DFT results

[HSE06 ΔSCF] SiO2 on (11-20) 4H-SiC, Si atom (bonded to 4 O at 1.62 to 1.86 Å; 2.3 Å from the defect's centre; 1.9 Å into the amorphous SiO2 from the interface) at an O vacancy (charge +2; 2.0 Å into the amorphous SiO2 from the interface) in a stack (remark: atoms' shifts narrowly missed their lab check; one small model of the interface; atoms move off their sites; the frozen core made Si's shifts 12% too large in test molecules; includes this model's interface dipole): Si 2p BE shift (reference: mean peak position inside defect-free 4H-SiC) = 4.29 eV